First-principles data

With PET-MAD-S 1.6+D3(BJ) (machine-learned potential), we obtain for trigonal LaH2I (space group P-3m1, #164) a wavenumber of the lowest-lying optical phonon at the Brillouin zone centre (negative if imaginary) of 34.78 cm⁻¹.
Calculations on monoclinic TlSeO3F (space group P21/m, #11) with HSE yield a mean atomic volume of 16 Å^3/atom.
With GGA-PBEsol, we obtain for orthorhombic HfTaSi (space group Ima2, #46) a wavenumber of the lowest-lying optical phonon at the Brillouin zone centre (negative if imaginary) of 109.8 cm⁻¹, an EPC constant λ of 0.379 and an electronic mean free path at T = 300 K of 5.326 nm.
With r²SCAN+rVV10, we obtain for orthorhombic LuAP (space group Pmc21, #26) a calculated E_gap of 4.8 eV.